Computed values

amorphous InGaZnO4 (cooled at 3 K/ps), Zn atom (with a share of the trapped electrons; neighbours O at 2.06 and 2.08 Å; nearest metal Zn at 2.53 Å; 1.34 Å from the defect) at an O vacancy with one H 3.4 Å away (charge -1; as H on metal; the missing O was bonded to 2 Ga and 2 Zn; the metals nearest to the vacant site are Zn at 1.3 Å, Zn at 1.6 Å, Ga at 2.3 Å, In at 2.8 Å and Ga at 3.2 Å) by r2SCAN meta-GGA (remark: such values missed their lab check; a learned potential made the glass; it may ionize in a larger cell; metals trap two of the electrons, and in HSE06 such forms are almost never as stable as charge +1; the sign means little, as η is near 1) → quadrupole coupling C_Q of ⁶⁷Zn 22.9 MHz, field-gradient asymmetry η 0.92
amorphous HfO2 bearing 6.7 OH groups per square nanometer, surface Hf atom (bonded to 6 O, and to N of the adsorbate; 1.4 Å below the adsorbate-free surface's top heavy atom) beside intact adsorbed Ta(NMe2)5, at a coverage of 0.84/nm² by PBEsol ΔSCF on r2SCAN+rVV10 geometries (remark: its lab check passed, but had no case like this; one small patch, and a learned potential made the glass; its calibration, in a metal, may not carry over; a bond of the surface opens; less sure for a transition metal in a compound) → core-level Hf 4f7/2 binding energy (from the vacuum level of the adsorbate-free surface, calibrated to one measured line) 20.64 eV
alpha-quartz SiO2, F–H complex (F_O–H_i), spin magnetic moments of 0 and 1 μB in charge states +2 and +1, respectively, metastable in charge state +1 by HISS (remark: one charge is never the lowest (negative U); the pair isn't bound at some charges; this method missed its lab check) → transition level above valence band (+2/+1) 5.60 eV, transition level below conduction band (+2/+1) 3.37 eV
monoclinic ZrO2 (space group P21/c), Se on O's site, on the O site with 3 Zr neighbours at a mean 2.09 Å, net spin 0 μB at charge +2 and 1 μB at charge +1, in a metastable form at charge +2 by HSE06 hybrid DFT (remark: it has rearranged away from the named sites; one charge is never the lowest (negative U); such barriers missed their lab check, and real ones can be far lower) → Marcus capture barrier (electron capture at charge +2) 0.05 eV
bare anatase-phase TiO2 (101) substrate, surface Ti atom (bonded to 5 O, and to I of the adsorbate; 0.8 Å below the adsorbate-free surface's top heavy atom; one of 3 alike) beside intact adsorbed HfI4, at a coverage of 0.86/nm² by r2SCAN ΔSCF on r2SCAN+rVV10 geometries (remark: its lab check passed, but had no case like this; less sure for a transition metal in a compound) → initial-state part of the Ti 2p3/2 shift (relative to the substrate's own line) -0.09 eV
zinc-blende SiC, Al–B complex (Al_Si–B_C), 3C polytype, charge -1, spin 1/2, about C3v symmetry, nucleus: Si with 4 C at 1.87 to 1.89 Å, 4.66 Å from the atom with the most spin, mean of 3 alike by HSE06 hybrid DFT (remark: the isotropic part lacks core polarization) → isotropic ²⁹Si hyperfine coupling a -5.01 MHz, axial ²⁹Si hyperfine coupling b (A∥ = a + 2b) -1.16 MHz
an extra Ca atom in phosphosilicate glass with one P to eight Si, charge 0, mean over cells' lowest sites by r2SCAN+rVV10 on r2SCAN geometries (remark: not checked against measurements; the glass is a bond-switching model) → solution energy (against bulk Ca) -3.12 eV, solution energy (against a free Ca atom) -5.36 eV
Hf0.5Zr0.5O2:(Mg,Nb) in the polar Pca2₁ phase, on 6.25% and 12.5% of cation sites respectively, σ = 0, one Hf13Zr13Nb4Mg2O64 SQS supercell, coherent polarization reversal with polar/spacer layer exchange by DFT-LDA (remark: the same calculation in r2SCAN+rVV10 missed its lab check; real films switch at far lower fields) → intrinsic coercive field from the path's steepest slope (forward) 9.7 MV/cm, intrinsic coercive field from the path's steepest slope (backward) 10.8 MV/cm
clean GaAs(001)-c(4×4)β surface, reaction NH2N(CH3)2(g) → NH2* + N(CH3)2* (dissociative adsorption) at the two atoms of one dimer (bare As and bare As), dimer in the middle position of its block, in-plane cell area 1.28 nm² by RPBE//r2SCAN+rVV10 (remark: not checked against measurements) → adsorption energy before reaction (negative if bound) 0.23 eV
wurtzite GaN (space group P63mc), B–Li complex (B_Ga–Li_i), charge +1, Cs symmetry, local vibrational mode: the highest of 9 by RPBE at r2SCAN's lattice → harmonic wavenumber 868 cm-1
P42/nmc tetragonal Hf0.75Zr0.25O2, Ca on 3.12% of cation sites, compensating O vacancies on 1.56% of O sites, cell and ions relaxed to zero stress, single Hf23Zr8CaO63 SQS cell by r2SCAN+rVV10 → effective coordination number of Ca 6.7, mean bond length of Ca 2.318 Å, effective coordination number of Hf 6.6, mean bond length of Hf 2.137 Å, effective coordination number of Zr 6.6, mean bond length of Zr 2.152 Å
cleavage of the Si–N bond of the silicon nitride cluster model Si(OH)3-NHSiH3 by H3PO4 in aqueous solution, 4 additional explicit water molecules, 1 M etchant, associative mechanism by ωB97M-V/SMD//B3LYP-D4 (remark: this method missed its lab check; ωB97M-V's Si-N barriers are far below those from measured etch rates) → Gibbs energy barrier at 25 °C (largest rise from the reactants or any minimum reached first) 38.5 kJ/mol, log10 of the Eyring rate per bond in s⁻¹ (25 °C, 1 mol/L of etchant) 6.0, log10 of the second-order Eyring rate constant per bond in L mol⁻¹ s⁻¹ (25 °C, dilute limit) 6.0
an N dangling bond (backed by two Si) near the interface of Si3N4 on GaN(1-100), 3.4 Å into the amorphous Si3N4 from interface 2, total charge 0, reaction: N• + H2 → N-H + H by r2SCAN+rVV10 (remark: one path at one site in one model; the released atom ends up bonded, not free; more than one step, with one saddle converged; not checked against measurements) → forward barrier 0.10 eV
bare rutile SnO2(110), ordered monolayer of the sulfonic acid C8H18O3S (R-SO3H → RSO3* + H*, R = octyl, H* on a surface anion) by rev-vdW-DF2 (remark: not checked against measurements; sensitive to the slab's thickness; a small difference, which magnifies errors) → reaction energy per added molecule (on going from 2.33 to 3.11 per nm², negative if favourable) -2.2 eV
H-terminated Si(110) (one H per surface Si) after addition of 1.6 HCl per nm², recoil ejection of SiHCl2 from the surface, SiHCl2 recoiling as a unit along the outward normal, bound to the surface by 1 Si–Si bond, its Si initially 1.09 Å below the uppermost atom, 1.25 nm² supercell at 0 K by RPBE on r2SCAN geometries (remark: the same calculation in r2SCAN missed its lab check on differences between elements' cohesive energies) → frozen-atom removal energy (to take neutral SiHCl2 far away with every atom frozen) 2.25 eV
the reaction Al(CH3)2Cl* → Al(CH3)Cl* + CH3* on Al/Ni-terminated NiAl(110) precovered with 22.4 Ni per nm², 0.94 nm² cell by harmonic transition-state theory on r2SCAN+rVV10//rev-vdW-DF2 (remark: the same calculation in rev-vdW-DF2 missed its lab check on clean surfaces' barriers; the surface itself rearranges; may include the slab's own magnetism; the program warned about an electronic state; the layer rearranges into a higher form than its reference, and a lower one may exist; may be too fast, as any rise to the separated fragments isn't counted) → log10 of the forward rate constant in s⁻¹ (200 °C) 11.6, log10 of the forward rate constant in s⁻¹ (300 °C) 11.8, log10 of the forward rate constant in s⁻¹ (400 °C) 11.9